DFT results

gaseous Al(OiPr)3⁻, doublet, anion of: triisopropoxoaluminium
functional: ωB97X-D3(BJ)
shortest center-to-ligand Al-O distance: 1.765 angstrom
center-to-ligand d_max(Al–O): 1.772 angstrom
minimum bond angle θ(O–Al–O): 106 degrees
maximum O-Al-O angle: 113 degrees